Calculated properties

With SOGGA, we obtain for trigonal ordered Cs0.5Rb0.5MgSb0.5P0.5 in P-3m1, trigonal a heat of formation of -0.35 eV/atom.

Calculations on trigonal Ag2Cu4Pd3Sn3 in P3m1, trigonal with r2SCAN meta-GGA (remark: doubtful: it includes the strain energy of another functional's geometry) yield a heat of formation of -0.12 eV/atom.

Calculations on tetragonal ordered FeSn0.8Si0.2 in P4/mmm, tetragonal with PET-OMat-S (machine-learned potential) yield a heat of formation of 0.20 eV/atom.

Calculations on trigonal ordered HfSe1.75Te0.25 in P3m1, trigonal with r²SCAN+D3(BJ) yield a heat of formation of -1.48 eV/atom.

Calculations on tetragonal Pt5RuZn4 in P4/mmm, tetragonal with BEEF-vdW yield a heat of formation of -0.31 eV/atom.

Calculations on orthorhombic Hf3TaSiGe in Aem2, orthorhombic with r2SCAN meta-GGA yield a heat of formation of -0.69 eV/atom.

With r²SCAN-L, we obtain for monoclinic Ba3Ga4Si2 in C2/m, monoclinic (remark: doubtful: it includes the strain energy of another functional's geometry) a heat of formation of -0.56 eV/atom.

Calculations on monoclinic ordered InSe0.5S0.5 in Cm, monoclinic with DFT-LDA yield a heat of formation of -0.54 eV/atom.